First-principles data

Task: estimate the PET-OMAD-S (machine-learned potential) result for Hf₂Al₃(100) surface (Fdd2) (7.1 Å thick layer).
Answer: γ_surf 1.84 J/m2

Task: estimate the WC result for ordered Mg₀.₄Hg₀.₄Zn₀.₂Te(010) surface (Cm) (9.0 Å thick layer).
Answer: ionization potential 5.33 eV

Q: What does RPBE give for the (0001) surface of beta-Si3N4 (P63/m) (7.3 Å film)?
A: The theoretical band gap is 1.89 eV.
In the lab, bulk Si3N4 (amorphous) shows a band gap of 5.0 eV (approximate value).

Q: What does MACE-MPA-0 (machine-learned potential) give for a neutral vacant cobalt site (Va_Co) in MnFeCoNi₅ (P4/mmm) (32-atom host supercell, chemical potentials taken from the elemental phases)?
A: The E_f is 1.60 eV.

Q: What does r2SCAN+rVV10 give for a nanosheet of ordered WS₁.₅Te₀.₅ (Pmn2₁) (layer count 1) (remark: doubtful)?
A: The electron affinity is 3.29 eV.

Q: What does MACE-MPA-0 (machine-learned potential) give for a substitutional zirconium impurity at the niobium site (Zr_Nb) in A15 Nb₃Ga (Pm3̄n) (1 in every 24 substituted)?
A: The substitutional energy is -0.09 eV.

Task: estimate the PBE+D3(BJ) result for a sheet of PtS2 (P-3m1) (5 layers).
Answer: average nearest-neighbor distance 2.390 Å, out-of-plane distance between the outermost atoms 21.30 Å and mean interlayer distance 4.715 Å

Q: What does PBEsol give for a sheet of InGaSe2 (remark: doubtful)?
A: The ionization potential is 5.31 eV.

Q: What does r2SCAN give for rock-salt PbSe(110) surface (17.5 Å thick layer)?
A: The electron affinity is 3.85 eV.
Experimentally, PbSe (Fm-3m) has an electron affinity of 4.2 eV.

Task: estimate the r2SCAN result for Ni₂AsBi (P6̄m2).
Answer: a-axis length 3.813 Å, unit cell dimension c 5.312 Å, ρ_calc 9.965 g/cc, average nearest-neighbor distance 2.480 Å and minimum interatomic distance 2.387 Å

Q: What does LDA give for MoAl₅ (P6₃22)?
A: The density of states within about 0.4 eV of the Fermi energy is 0.196 states/eV per atom.

Task: estimate the PET-OMat-S (machine-learned potential) result for PtPdSi₂(010) surface (P2₁/m) (5.3 Å thick layer).
Answer: γ_surf 1.29 J/m2

Q: What does PBE give for neutral antisite platinum on the zinc sublattice (Pt_Zn) in PtZnGa₂Al₂ (R3m) (24-atom host supercell, chemical potentials taken from the elemental phases) (remark: doubtful: it includes the strain energy of another functional's geometry)?
A: The E_f is -2.50 eV.

Task: estimate the LDA result for a neutral native arsenic interstitial (Asᵢ) in ordered AlP₀.₂₅As₀.₇₅ (Amm2) (64-atom host supercell, chemical potentials taken from the elemental phases) (remark: doubtful: it includes the strain energy of another functional's geometry).
Answer: E_f 3.03 eV

Q: What does MACE-MPA-0 (machine-learned potential) give for La₃YTa₂Nb₂O₁₆ (C2)?
A: The G_VRH is 50.60 GPa, the E_Hill is 133.3 GPa, the maximum zone-centre phonon frequency ω_max of the modelled cell is 770.1 cm⁻¹, the ΔE_mix vs. C2 La₂TaNbO₈ and C2 Y₂TaNbO₈ is 7.440 meV atom⁻¹, the Voigt-Reuss-Hill Poisson ratio ν_VRH is 0.317 and the longitudinal sound velocity vl (polycrystalline) is 5.364 km s⁻¹.

Q: What does r2SCAN give for PNbS₄(100) surface (I4̄) (11.3 Å thick layer) (remark: doubtful: the cells may differ in a second way, such as a distortion that only some of them made, so their differences needn't come from the stated change)?
A: The ionization potential is 6.64 eV.

Task: estimate the PBE result for LaSbOSe2 (P4/nmm).
Answer: average volume per atom 24.7 Å³/atom

Task: estimate the PBEsol result for PbSn₄Se₅ (I4/mmm).
Answer: a-axis length 4.226 Å and unit cell dimension c 29.90 Å

Q: What does PBEsol give for FeB-type TiSi(001) surface (Pnma) (7.5 Å thick layer)?
A: The work function φ is 4.11 eV.

Q: What does rSCAN give for In₂AlSb₃(100) surface (I4̄m2) (6.8 Å thick layer) (remark: doubtful: it includes the strain energy of another functional's geometry)?
A: The γ_surf is 0.52 J/m2.

Q: What does PBEsol give for YSc2AlN4 (P2/m)?
A: The ρ_calc is 4.773 g/cc, the average nearest-neighbor distance is 2.210 Å, the a-axis length is 5.502 Å, the unit cell dimension b is 3.179 Å, the unit cell dimension c is 5.540 Å and the conventional unit-cell parameter β is 109.9 deg.

Q: What does SevenNet-l3i5 (machine-learned potential) give for corundum-type Ti₂O₃(0001) surface (R3̄c) (7.0 Å thick layer)?
A: The γ_surf is 1.25 J/m2.

Q: What does MACE-MPA-0 (machine-learned potential) give for Sc2GaN3 (I4/mmm)?
A: The average volume per atom is 11.1 Å³/atom.

Q: What does PW91 give for a nanosheet of NbSSe (remark: doubtful)?
A: The density of states within about 0.4 eV of the Fermi energy is 0.701 states/eV per atom.

Task: estimate the PBE result for a neutral vacant oxygen site (Va_O) (site 3 of 4) in ordered Ba₀.₅Ca₀.₅TiO₃ (P4mm) (30-atom supercell) (remark: doubtful).
Answer: total magnetization of the cell 0.161 μ_B and largest on-site spin moment 0.064 μ_B

Q: What does PET-OMAD-S (machine-learned potential) give for antifluorite Na₂Se(110) surface (19.3 Å thick layer)?
A: The γ_surf is 0.37 J/m2.

Task: estimate the r2SCAN result for a neutral vacant tantalum site (Va_Ta) (next to 6 Si, 2 Ta and 4 W) in Ta₂WTiSi₄ (Pmm2) (32-atom supercell).
Answer: average outward relaxation of the first-neighbor shell around the defect -0.107 Å and largest displacement magnitude among host-lattice atoms 0.309 Å

Task: estimate the PBE result for Ca₂AsH (P4/mmm).
Answer: theoretical band gap 0.00 eV

Q: What does r2SCAN give for a substitutional nitrogen impurity at the oxygen site (N_O) (next to 2 Co and 1 Ga) in Na₂CoGaO₄ (C2/m) (1 in every 16 substituted)?
A: The total magnetization of the cell is 2.942 μ_B and the largest on-site spin moment is 1.676 μ_B.

Q: What does BLYP give for Ti₃C₂F (P4̄m2)?
A: The density of states within about 0.4 eV of the Fermi energy is 0.744 states/eV per atom.

Task: estimate the HSE06@PBE result for RbBSe₃(010) surface (P2₁/c) (12.3 Å thick layer).
Answer: theoretical band gap 2.63 eV

Q: What does PBEsol give for a slab model of the (110) surface of CoSi₂ (around 11 angstroms thick, outermost silicon swapped out for copper)?
A: The average nearest-neighbor distance is 2.254 Å, the out-of-plane distance between the outermost atoms is 9.315 Å and the distance from a substituted site to the nearest host atom in the film is 2.302 Å.